First-principles data

Formula, Space group, Theory, C33 [GPa], C44 [GPa], Poisson's ratio from the Hill-averaged bulk and shear moduli
Ti8C4NO3, R-3m, HSE, 479.4, 170.3, 0.231